We ran DFT-PBEsol on Zr6GeSb2 (10-10) (P-62m, #189) (19.5 Å film) and found that its specific surface energy is 1.67 J m-2.